DFT results

HSE06 run on IrBa4I2Br (P2/m) finished: calculated bandgap energy = 0.0 eV
HSE06 run on Mn11Cu7O24 (P1) finished: maximum absolute site-projected moment within Mn spheres = 3.41 μB, maximum absolute site-projected moment within Cu spheres = 0.73 μB, maximum absolute site-projected moment within O spheres = 0.13 μB
r²SCAN+rVV10 run on Sn3AsSe2 (C2/c) finished: ħω_p (intraband, unscreened) = 4.51 eV, minimum Drude plasma frequency over polarization directions = 4.37 eV, lowest volume plasmon energy E_p = 15.80 eV, solar absorptivity of the opaque material = 39 %, luminous transmittance T_lum for a 10 nm thin film = 8 %, spectral width of the hyperbolic regime = 0.00 eV
r2SCAN run on Sc4FePt3 (P4/mmm) finished: spectral width of the hyperbolic regime = 0.00 eV, average interband contribution to Im(ε) in the 800–2500 nm range = 19